{"compound": "diffusion of the Si self-interstitial along the (111) twin boundary in MnP-type NiSi", "method": "PBEsol", "remark": "not checked against measurements; the defect's lowest form includes an antisite, and might come apart", "migration barrier along the easiest direction, referenced to bulk [eV]": 0.55, "migration barrier in the easiest direction minus the bulk's, plus the segregation energy [eV]": -1.49}
{"compound": "diffusion of the Al self-interstitial along the coincidence interface of RuAl(110) with Ta-terminated WC-type TaN(0001)", "system": "matched at 6:10 surface cells, rotated by 24.7°, TaN strained by 1.6% and -0.5%", "method": "r²SCAN", "remark": "this method missed its lab check; an idealized interface; the defect's lowest form includes an antisite, and might come apart; a path might leave an antisite behind", "migration barrier along the easiest direction, referenced to bulk [eV]": 0.71, "migration barrier in the easiest direction minus the bulk's, plus the segregation energy [eV]": -0.47}
{"compound": "diffusion of the Si self-interstitial along the coincidence interface of Si-terminated CoSi2(111) with N-terminated wurtzite AlN(000-1)", "system": "matched at 9:13 surface cells, rotated by 13.9°, AlN strained by 0.7% and 0.7%", "method": "RPBE", "remark": "the same calculation in r2SCAN missed its lab check; an idealized interface; the defect's lowest form includes an antisite, and might come apart", "migration barrier along the easiest direction, referenced to bulk [eV]": -1.23, "migration barrier in the easiest direction minus the bulk's, plus the segregation energy [eV]": -3.12}
{"compound": "diffusion of the Si self-interstitial along the Σ3 (111)[1-10] symmetric tilt grain boundary in fluorite NiSi2", "method": "RPBE", "remark": "not checked against measurements; the defect's lowest form includes an antisite, and might come apart", "migration barrier along the easiest direction, referenced to bulk [eV]": -0.14, "migration barrier in the easiest direction minus the bulk's, plus the segregation energy [eV]": -3.43}